amorphous InGaZnO4 (cooled at 270 K/ps), O atom (bonded to 1 In, 1 Ga and 1 Zn; 3.40 Å from the defect) at an O vacancy holding two H (charge +2; as one H on metal and a hydroxyl; the missing O was bonded to 2 In and 1 Ga; nearest metals Ga at 1.8 Å, In at 2.4 Å, Zn at 2.9 Å, In at 3.0 Å and In at 3.7 Å) | HSE06 on r²SCAN geometries (remark: such values missed their lab check; a learned potential made the glass; the sign means little, as η is near 1) | quadrupole coupling C_Q of ¹⁷O: 4.16 MHz